First-principles data

With PBE, we obtain for Sr substituting for K in KAu5 (P6/mmm) (1 in 6) a substitution energy of -1.37 eV.
With GFN1-xTB (tight binding), we obtain for SnSi5Ge5C (Cm) a calculated band gap of 0.00 eV.
Calculations on the (11-20) surface of InAlSbBi (R3m) (4.6 Å film) with PBE yield an electron affinity of 3.73 eV.
Calculations on neutral antisite Se on the Pb sublattice in rocksalt lead selenide (Fm-3m, cubic) (calculated in a cell of 32 atoms) with PBE yield a mean outward shift of the defect site's first shell of neighbours of -0.007 Å and a largest shift of a host atom of 0.327 Å.
With SevenNet-0 (machine-learned potential), we obtain for neutral antisite Ge on the Ga sublattice in Ge2SbGaTe5 (P3m1, trigonal) (36-site supercell, all Δμ = 0 relative to the elemental phases) (remark: doubtful: it includes the strain energy of another functional's geometry) a defect formation energy of 0.24 eV.
Calculations on Cu2ScN2I (11-20) (P-6m2, hexagonal) (8.1 Å thick layer) with r2SCAN yield a work function of 4.58 eV.
In the lab, In0.4Ga0.6As (alloy, F-43m) shows a band gap of 0.9 eV (polycrystal, direct, n-type, extrapolated to 0 K, optical absorption). Calculations on ordered In0.4Ga0.6As (100) (C2, monoclinic) (13.8 Å thick layer) with PBEsol yield a calculated band gap of 0.83 eV.
With r2SCAN, we obtain for a Nb substitutional on Zr (site 2 of 3) in TiZr2N3 (P2/m, monoclinic) (dopant: Nb, 25%) a lattice constant a of 5.454 Å, a lattice constant b of 3.150 Å, a lattice constant c of 7.735 Å, a mean distance from the doped site to its 6 nearest neighbours of 2.225 Å and a change in volume per atom of -2.124 %.